{"compound": "Rh", "space_group": "Fm-3m", "system": "Ir on Rh's site", "method": "r2SCAN", "remark": "the same calculation in PBEsol missed its lab check", "trace of the relaxation volume tensor [Å³]": 0.4, "slope of the defect formation energy versus biaxial strain in the (111) plane (tensile positive) [meV/%]": -12, "formation energy change per unit tensile strain under [100] uniaxial stress [meV/%]": -3}
{"compound": "anatase (TiO₂)", "system": "Fe_Ti defect, global-minimum configuration found for each charge state", "method": "HSE06", "remark": "not checked against measurements", "relaxation volume of the defect with charge 0 [Å³]": -1.2}
{"compound": "monoclinic HfO₂", "space_group": "P2₁/c, No. 14", "system": "Hᵢ-Al_Hf pair, global-minimum configuration found for each charge state", "method": "DD-r2SCAN", "remark": "not checked against measurements", "relaxation volume of the defect with charge 0 [Å³]": -1.4, "biaxial strain coefficient of the formation energy, (001) plane, tensile strain positive, charge state q = 0 [meV/%]": 157, "slope of defect formation energy vs. axial tensile strain, uniaxial stress in the [100] direction, q = 0 [meV/%]": 2}
{"compound": "β-Ga₂O₃", "space_group": "C2/m, No. 12", "system": "Co_Ga defect, global-minimum configuration found for each charge state", "method": "DD-r2SCAN", "remark": "the spin is unsure; not checked against measurements", "relaxation volume of the defect with charge 0 [Å³]": -2.8, "biaxial strain coefficient of the formation energy, (001) plane, tensile strain positive, charge state q = 0 [meV/%]": 49, "slope of defect formation energy vs. axial tensile strain, uniaxial stress in the [100] direction, q = 0 [meV/%]": 10}
{"compound": "3C-SiC", "system": "V_C-N_C pair, global-minimum configuration found for each charge state", "method": "DD-r2SCAN", "remark": "not checked against measurements", "relaxation volume of the defect with charge 0 [Å³]": -2.6, "minimum dE_f/dε over defect orientations for biaxial tensile strain in the (001) plane, charge state 0 [meV/%]": 27, "maximum dE_f/dε over defect orientations for biaxial tensile strain in the (001) plane, charge state 0 [meV/%]": 64, "minimum ∂E_form/∂ε over orientations, uniaxial tension along [110] with lateral relaxation, charge state 0 [meV/%]": -108, "strain sensitivity of the defect formation energy under [110] uniaxial tensile stress, signed maximum over orientations (q = 0) [meV/%]": 175}
{"compound": "wurtzite GaN", "space_group": "P63mc", "system": "interstitial Cl, in the lowest form on its migration path", "method": "PBEsol", "remark": "a rival form or path lies close; not checked against measurements", "relaxation volume of the defect with charge +1, electron chemical potential at the VBM [Å³]": 18.7, "relaxation volume of the defect with charge +1, electron chemical potential at the CBM [Å³]": 24.3}
{"compound": "TiSi₂", "space_group": "Cmcm, No. 63", "system": "Ti_Si defect, mult. 4, site sym. m2m, lowest such form obtained", "method": "r2SCAN", "relaxation volume in a 108-site supercell [Å³]": 6.4, "Bader charge of the Ti antisite atom [e]": 0.94}
{"compound": "HfAl", "space_group": "Cmcm, No. 63", "system": "Al_Hf defect", "method": "r2SCAN", "relaxation volume in a 96-site supercell [Å³]": -4.7}
{"compound": "bixbyite Sc₂O₃", "system": "V_Sc-V_O pair, global-minimum configuration found for each charge state", "method": "DD-r2SCAN", "remark": "not checked against measurements", "relaxation volume of the defect with charge -1, electron chemical potential at the VBM [Å³]": 5.2, "relaxation volume of the defect with charge -1, electron chemical potential at the CBM [Å³]": 3.9, "minimum dE_f/dε over defect orientations for biaxial tensile strain in the (001) plane, q = -1, E_F at the VBM [meV/%]": -95, "upper bound over defect orientations of the formation energy change per unit tensile biaxial strain in the (001) plane, charge -1, Fermi level at VBM [meV/%]": -57, "rate of change of the formation energy with uniaxial-stress tensile strain along [110], q = -1, Fermi energy at the valence band edge, lowest value over orientations [meV/%]": -73, "maximum strain derivative of the defect formation energy over orientations, uniaxial tension along [110], charge state -1, Fermi level at the VBM [meV/%]": 30}
{"compound": "rock-salt TaC", "space_group": "Fm-3m", "system": "O on C's site", "method": "PBEsol", "remark": "not checked against measurements", "trace of the relaxation volume tensor [Å³]": 1.3, "slope of the defect formation energy versus biaxial strain in the (001) plane (tensile positive) [meV/%]": -46, "formation energy change per unit tensile strain under [100] uniaxial stress [meV/%]": -20}
{"compound": "alpha-Al₂O₃", "system": "Oᵢ-Si_Al pair, global-minimum configuration found for each charge state", "method": "r2SCAN", "remark": "not checked against measurements", "relaxation volume of the defect with charge +1, electron chemical potential at the VBM [Å³]": 7.9, "relaxation volume of the defect with charge +1, electron chemical potential at the CBM [Å³]": 15.9, "biaxial strain coefficient of the formation energy ((001) plane, tensile strain positive) in charge state +1, Fermi energy at the valence-band maximum [meV/%]": -166, "rate of change of the formation energy with uniaxial-stress tensile strain along [100], q = +1, Fermi energy at the valence band edge, lowest value over orientations [meV/%]": -126, "maximum strain derivative of the defect formation energy over orientations, uniaxial tension along [100], charge state +1, Fermi level at the VBM [meV/%]": 5}
{"compound": "wurtzite AlN", "space_group": "P6₃mc, No. 186", "system": "Hg_Al defect, global-minimum configuration found for each charge state", "method": "DD-r2SCAN", "remark": "not checked against measurements", "relaxation volume of the defect with charge 0 [Å³]": 11.1, "biaxial strain coefficient of the formation energy, (001) plane, tensile strain positive, charge state q = 0 [meV/%]": -263, "slope of defect formation energy vs. axial tensile strain, uniaxial stress in the [100] direction, q = 0 [meV/%]": -94}
{"compound": "Ru", "space_group": "P63/mmc", "system": "Ga on Ru's site", "method": "r2SCAN", "relaxation volume in a 216-site supercell [Å³]": 1.0, "separation between the defect atom and its nearest Ru neighbour [Å]": 2.67, "Bader charge of the Ga defect atom [e]": 0.43}
{"compound": "InGaZnO4", "space_group": "P2/m", "system": "Rh on Ga's site, with its cations ordered, in its lowest form at each charge", "method": "r2SCAN", "remark": "not checked against measurements", "relaxation volume of the defect with charge +2, electron chemical potential at the VBM [Å³]": 8.6, "relaxation volume of the defect with charge +2, electron chemical potential at the CBM [Å³]": 15.0, "biaxial strain coefficient of the formation energy ((001) plane, tensile strain positive) in charge state +2, Fermi energy at the valence-band maximum [meV/%]": 28, "formation energy change per unit tensile strain under [100] uniaxial stress, q = +2, E_F at the valence band maximum [meV/%]": -10}
{"compound": "diamond cubic Si", "system": "Niᵢ-N_Si pair, global-minimum configuration found for each charge state", "method": "DD-r2SCAN", "relaxation volume of the defect with charge +1, electron chemical potential at the VBM [Å³]": -12.4, "relaxation volume of the defect with charge +1, electron chemical potential at the CBM [Å³]": -15.1, "minimum dE_f/dε over defect orientations for biaxial tensile strain in the (001) plane, q = +1, E_F at the VBM [meV/%]": 79, "upper bound over defect orientations of the formation energy change per unit tensile biaxial strain in the (001) plane, charge +1, Fermi level at VBM [meV/%]": 118, "rate of change of the formation energy with uniaxial-stress tensile strain along [110], q = +1, Fermi energy at the valence band edge, lowest value over orientations [meV/%]": -12, "maximum strain derivative of the defect formation energy over orientations, uniaxial tension along [110], charge state +1, Fermi level at the VBM [meV/%]": 98}
{"compound": "alpha-Ti", "space_group": "P63/mmc", "system": "Nb on Ti's site", "method": "r2SCAN", "remark": "the same calculation in PBEsol missed its lab check", "trace of the relaxation volume tensor [Å³]": 1.2, "slope of the defect formation energy versus biaxial strain in the (001) plane (tensile positive) [meV/%]": 6, "formation energy change per unit tensile strain under [100] uniaxial stress [meV/%]": 2}
{"compound": "HfZrO4", "space_group": "Pc", "system": "Fe on Hf's site, an ordered alloy, in its lowest form at each charge", "method": "HSE06", "remark": "not checked against measurements", "relaxation volume of the defect with charge -1, electron chemical potential at the VBM [Å³]": -0.7, "relaxation volume of the defect with charge -1, electron chemical potential at the CBM [Å³]": -2.5}
{"compound": "TaSi₂", "space_group": "P6₂22, No. 180", "system": "Si vacancy at the (0001) stacking fault, 1/6[21̄1̄0] translation across the fault plane", "method": "r2SCAN", "relaxation volume at a bulk-like site far from the fault plane [Å³]": -1.2}
{"compound": "cubic Y2O3", "space_group": "Ia-3", "system": "Ge on Y's site, in its lowest form at each charge", "method": "DD-r2SCAN", "remark": "not checked against measurements", "relaxation volume of the defect with charge +1, electron chemical potential at the VBM [Å³]": -10.6, "relaxation volume of the defect with charge +1, electron chemical potential at the CBM [Å³]": -5.9, "minimum dE_f/dε over defect orientations for biaxial tensile strain in the (001) plane, q = +1, E_F at the VBM [meV/%]": 67, "upper bound over defect orientations of the formation energy change per unit tensile biaxial strain in the (001) plane, charge +1, Fermi level at VBM [meV/%]": 124, "rate of change of the formation energy with uniaxial-stress tensile strain along [110], q = +1, Fermi energy at the valence band edge, lowest value over orientations [meV/%]": -5, "maximum strain derivative of the defect formation energy over orientations, uniaxial tension along [110], charge state +1, Fermi level at the VBM [meV/%]": 59}
{"compound": "fcc Ir", "space_group": "Fm-3m", "system": "Ti on Ir's site", "method": "r2SCAN", "remark": "the same calculation in PBEsol missed its lab check", "trace of the relaxation volume tensor [Å³]": 0.4, "slope of the defect formation energy versus biaxial strain in the (111) plane (tensile positive) [meV/%]": -15, "formation energy change per unit tensile strain under [100] uniaxial stress [meV/%]": -4}
{"compound": "α-quartz SiO₂", "space_group": "P3₂21, No. 154", "system": "Cu_Si defect, global-minimum configuration found for each charge state", "method": "HSE06", "remark": "not checked against measurements", "relaxation volume of the defect with charge -2, electron chemical potential at the VBM [Å³]": 12.9, "relaxation volume of the defect with charge -2, electron chemical potential at the CBM [Å³]": -20.8}
{"compound": "cubic diamond (C)", "system": "Mn substitutional, ground-state configuration in each charge state", "method": "DD-r2SCAN", "relaxation volume of the defect with charge 0 [Å³]": 8.8, "minimum dE_f/dε over defect orientations for biaxial tensile strain in the (001) plane, charge state 0 [meV/%]": -480, "maximum dE_f/dε over defect orientations for biaxial tensile strain in the (001) plane, charge state 0 [meV/%]": -448, "minimum ∂E_form/∂ε over orientations, uniaxial tension along [110] with lateral relaxation, charge state 0 [meV/%]": -238, "strain sensitivity of the defect formation energy under [110] uniaxial tensile stress, signed maximum over orientations (q = 0) [meV/%]": -222}
{"compound": "alpha-MoSi₂", "system": "vanadium replacing Mo", "method": "r2SCAN", "remark": "not checked against measurements", "trace of the relaxation volume tensor [Å³]": -2.7, "slope of the defect formation energy versus biaxial strain in the (001) plane (tensile positive) [meV/%]": 93, "formation energy change per unit tensile strain under [100] uniaxial stress [meV/%]": 35}
{"compound": "Al₃Sc", "space_group": "Pm3̄m, No. 221", "system": "Re_Sc defect", "method": "r2SCAN", "relaxation volume in a 216-site supercell [Å³]": -12.1, "separation between the defect atom and its nearest Al neighbour [Å]": 2.82, "Bader charge of the Re defect atom [e]": -3.41}